Calculated properties

[WC] L12 PtNi₃ in #221: DOS within ~0.2 eV of EF = 1.611 states/eV per atom, mean Fermi speed = 2.576 10⁵ m/s, spin polarization ratio near the Fermi energy = -60.80 %, maximum site-projected spin moment = 0.707 Bohr magnetons, MAE per atom (> 0 for easy axis) = 0.000 meV atom⁻¹, magneto-crystalline anisotropy energy (MAE) per volume (positive values favour an easy axis) = 0.000 MJ/m³